RPBE//rev-vdW-DF2 run on Ir(CH2CHCH2)* → Ir* + CH2CHCH2* on the Ir(211) surface (remark: this method puts whole depositions too far uphill) finished: reaction energy at infinite separation of the adsorbed species = -0.12 eV
r²SCAN+rVV10 run on Mo(110) clean surface, reaction NH2* → NH* + H* (ligand's decomposition on a metal; following NH3 → NH2* + H), 1.12 nm² surface cell (remark: not checked against measurements) finished: reaction energy (ΔE_rxn) = -0.96 eV, reaction energy to the product at the most stable site found = -1.05 eV
rev-vdW-DF2//r²SCAN+rVV10 run on β-Si3N4(0001) (NH2: 6.0 nm⁻², NH: 6.0 nm⁻²), etch step (*N)2(*NH)SiF + PF5(g) → (*N)2SiF2···*NH(PF4) (PF5 adding across the Si-N back bond (to *NH)), 1.50 nm² surface cell (remark: not checked against measurements; other bonds change too) finished: product energy relative to the separated reactants = 3.54 eV
rev-vdW-DF2//r²SCAN+rVV10 run on Ru(0001) with 4.0 Cl/nm² on the terrace, etch step *RuCl2 + *Cl → RuCl3(g) (the Ru is an adatom, and takes Cl from the terrace), 1.01 nm² surface cell (remark: not checked against measurements; other bonds change too; the open-shell product is less sure) finished: net reaction energy after product desorption = 5.89 eV, reaction energy of the product desorption step = 5.49 eV
RPBE//rev-vdW-DF2 run on CH2C(C)O + O → CHC(C)O + OH reaction with all species adsorbed on Rh(211) (remark: not checked against measurements) finished: reaction energy at infinite separation of the adsorbed species = -0.16 eV
optB88-vdW//r²SCAN+rVV10 run on methylated amorphous SiO2 with 2.8 Si-CH3/nm² and 1.4 OH/nm² (model of SiOCH), reaction [C2H3O2]* + Ru(cymene)(chd) → [C2H3O2]Ru(cymene)* + chd (Ru(cymene)(chd) = (1,3-cyclohexadiene)(p-cymene)ruthenium) at a full inhibitor layer of acetic acid (bound by AcOH + OH* → C2H3O2* + H2O; 0.7 per nm²), 1.45 nm² supercell (remark: not checked against measurements; one patch of a glass that a learned potential made; the slab may have a lower form) finished: overall energy change of reaction from isolated reactants to isolated products = 1.80 eV
r²SCAN+rVV10 run on (110) surface of silicon with every outermost atom terminated by a single hydrogen atom, etch step (*Si)(*SiH)SiF2 → the surface without it + SiF2(g) (SiF2 leaving; once the site has reacted with 1 HF), 1.25 nm² surface cell (remark: this method missed its lab check on desorption) finished: ΔE_r (final state: separated products) = 1.99 eV, energy required to desorb the volatile reaction product = 0.30 eV
rev-vdW-DF2//r²SCAN+rVV10 run on clean W(110) surface, reaction SiH(NMe2)3 → SiH(NMe2)2* + NMe2* (SiH(NMe2)3 = tris(dimethylamino)silane), 1.13 nm² supercell (remark: not checked against measurements) finished: final-state energy with products adsorbed, relative to reactants at infinite separation = -2.99 eV
rev-vdW-DF2 run on reaction Al(CH3)3* + IrCl(CO)3* → Al(CH3)3Cl* + Ir(CO)3* on the Al/Ir-terminated IrAl(110) surface (remark: this method puts whole depositions too far uphill; a bond is so stretched that an adsorbate may be little more than its pieces) finished: reaction energy at infinite separation of the adsorbed species = -0.10 eV
rev-vdW-DF2 run on Cl transfer from adsorbed SiCl2N(C(CH3)(NCH(CH3)2))(CH(CH3)2) to the Co/Si-terminated CoSi(100) surface (forming SiClN(C(CH3)(NCH(CH3)2))(CH(CH3)2)* and Cl*) (remark: not checked against measurements) finished: reaction energy at infinite separation of the adsorbed species = 0.12 eV
RPBE//rev-vdW-DF2 run on the reaction Al(CH3CH(CH2)CH3)(EtCp)* → Al(EtCp)* + CH3CH(CH2)CH3* on Al/Co-terminated CoAl(110) (remark: this method puts whole depositions too far uphill; the program warned about an electronic state) finished: reaction energy at infinite separation of the adsorbed species = -0.21 eV
RPBE//rev-vdW-DF2 run on the reaction SiCH3* + H* → CH4* + Si* on Ni(111) (remark: not checked against measurements) finished: reaction energy at infinite separation of the adsorbed species = 0.59 eV